DFT results

Compound, Space group, Case, Functional, RPBE energy relative to the lower-energy structure reported for its trial [meV per atom]
β-B2O3, -, compare: structure, RPBE against the same structure, 85
tetragonal BaRh2Si2, No. 139, compare: structure, RPBE against the same structure relaxed again, 21
tetragonal LiLuO2, No. 141, compare: structure, RPBE against the same structure, 4
hexagonal CaSO4, No. 174, compare: structure, RPBE against the same structure relaxed again, 517